We ran DFT-r2SCAN on $\mathrm{V_{Ni}}^{0}$ (next to 10 Fe and 2 Ni) in orthorhombic Fe$_5$Ni$_3$ [Cmmm, No. 65] (32-atom cell, Ni-rich) (remark: doubtful: it relaxed to a cell whose proportions differ from the given one's by over 8%) and found that its defect formation energy is 2.10 eV.
We ran DFT-HSE06 on the (110) facet of tetragonal AgMgY$_2$ [P4/mmm, No. 123] (10.4 Å film) and found that its calculated band gap is 0.00 eV.
We ran DFT-r2SCAN on the (100) facet of orthorhombic Ni$_5$Ta [Cmmm, No. 65] (7.2 Å film) and found that its mean distance to the nearest neighbour is 2.425 Å, its distance between the film's outermost nuclei is 5.393 Å and its shortest distance between two atoms is 2.381 Å.
We ran DFT-PBEsol on orthorhombic Cs$_2$Te$_3$ [Immm, No. 71] and found that its transverse speed of sound in a polycrystal is 1.389 km/s and its elastic Debye temperature is 132.6 K.
We ran DFT-PBEsol on Y5PdIn4 [P4/mmm] and found that its bulk modulus is 69 GPa.
When the (010) facet of orthorhombic PdSiTi [Pnma, No. 62] (5.6 Å film) is calculated with PET-OMAD-S+D3(BJ) (machine-learned potential), the surface energy is 3.19 J/m².
When the (10$\bar{1}$0) facet of trigonal Ba$_2$S$_3$Sr [P$\bar{3}$m1, No. 164] (11.4 Å film) is calculated with DFT (LDA) (remark: doubtful: it includes the strain energy of another functional's geometry), the surface energy is 1.01 J/m².
When the (111) facet of cubic MoZn$_3$ [Pm$\bar{3}$m, No. 221] (8.8 Å film) is calculated with DFT-r2SCAN, the calculated band gap is 0.00 eV.